{"compound": "alpha-aluminium oxide", "space_group": "R-3c", "system": "Fe interstitial, charge q = 0, 2S = 2", "method": "PBEsol (partly with r2SCAN force constants) + T-matrix", "remark": "not checked against measurements; leaves out scattering by the defect's spin or reorientation", "lowest resonant phonon-scattering frequency, sharp or broad, from the scattering phase shifts [THz]": 2.9}